Calculations on Si5Ge6C [P3m1] (+1.5% uniaxial strain along [0001]) with DFT-PBEsol yield a cell volume per atom of 20.1 Å³/atom.